Calculated properties

When CuTiHf<sub>4</sub> (P4/mmm, no. 123) is calculated with r2SCAN, the density of states at the Fermi level with spin-orbit coupling is 0.82 per eV per atom and the E<sub>coh</sub> (SOC) is 5.46 eV atom⁻¹.
We ran r2SCAN on Sr3Ir2Ga2 (Pbcm) and found that its density of states at the Fermi level with spin-orbit coupling is 0.41 per eV per atom.
When ZnPtIr<sub>2</sub>Sc<sub>4</sub> (R-3m, no. 166) is calculated with r2SCAN, the density of states at the Fermi level with spin-orbit coupling is 0.41 per eV per atom and the E<sub>coh</sub> (SOC) is 5.42 eV atom⁻¹.
We ran r2SCAN on Sn<sub>2</sub>GaAu (R3m, no. 160) and found that its density of states at the Fermi level with spin-orbit coupling is 0.41 per eV per atom.
We ran r2SCAN on Pt<sub>2</sub>NiFe<sub>3</sub> (C2/m, no. 12) and found that its density of states at the Fermi level with spin-orbit coupling is 0.55 per eV per atom and its E<sub>coh</sub> (SOC) is 4.97 eV atom⁻¹.
We ran r2SCAN on HfNi2Si3 (I4/mmm) and found that its density of states at the Fermi level with spin-orbit coupling is 0.30 per eV per atom and its E<sub>coh</sub> (SOC) is 5.51 eV atom⁻¹.
We ran r2SCAN on Ir<sub>5</sub>Fe (Amm2, no. 38) and found that its density of states at the Fermi level with spin-orbit coupling is 0.93 per eV per atom and its E<sub>coh</sub> (SOC) is 6.11 eV atom⁻¹.
We ran r2SCAN on PdHfAs<sub>2</sub> (P4/nmm, no. 129) and found that its density of states at the Fermi level with spin-orbit coupling is 0.58 per eV per atom.